[r2SCAN] Ba3Te2O9 in R-3c: electron mass (in the ab plane) = 0.49 m_e, electron mass (along c) = 0.46 m_e
[r2SCAN] Mg2Ca2GeSi in #99: electron mass (in the ab plane) = 0.32 m_e, electron mass (along c) = 0.80 m_e
[r2SCAN] PaPu2O8 in P1: electron mass (along a) = 1.9 m_e, electron mass (at 6° from the normal to the ac plane) = 39 m_e
[r2SCAN] GaLiFr2F6 in #164: electron mass (in the ab plane) = 0.44 m_e, electron mass (along c) = 0.41 m_e
[r2SCAN] Cu2O3 in R-3c: electron mass (in the ab plane) = 2.2 m_e, electron mass (along c) = 1.3 m_e
[r2SCAN+rVV10] Ga2Se2S in #109: electron mass (in the ab plane) = 0.42 m_e, electron mass (along c) = 0.45 m_e
[r2SCAN] LaKO2 in #166: electron mass (in the ab plane) = 0.96 m_e, electron mass (along c) = 0.69 m_e
[r2SCAN+U] MnCr3P6O24 in #1: electron mass (at 12° from [1−1−1]) = 3.1 m_e, electron mass (at 7° from [01−1]) = 8.0 m_e, electron mass (at 11° from [111]) = 8.7 m_e
[r2SCAN+rVV10] In2CdBaCl6 in #148: electron mass (in the ab plane) = 0.90 m_e, electron mass (along c) = 0.62 m_e
[r2SCAN] ordered Rb0.5K0.5C in #62: electron mass (along b) = 0.91 m_e, electron mass (along a) = 1.5 m_e, electron mass (along c) = 3.5 m_e
[r2SCAN+rVV10] GaH2Br5 in P1: electron mass (at 28° from the normal to the bc plane) = 0.80 m_e, electron mass (at 13° from [1−11]) = 0.90 m_e, electron mass (at 13° from [110]) = 0.94 m_e
[r2SCAN+U] TaCoFrO2F4 in #5: electron mass (along c) = 0.71 m_e, electron mass (along b) = 29 m_e